Calculated properties

Calculations on a Pt interstitial defect in AlN (aluminum nitride) (zero net charge) with PBEsol yield a distance between Pt and its nearest N neighbour of 1.98 Å, a Pt–N stretching force constant for the nearest N atom of 18.6 eV/Å², a distance between Pt and its 2nd closest neighboring N atom of 2.09 Å, a k_stretch(Pt–N) for the 2nd closest N atom to Pt of 11.7 eV/Å², a distance between Pt and its nearest Al neighbour of 2.21 Å and a Pt–Al stretching force constant for the nearest Al atom of 15.8 eV/Å².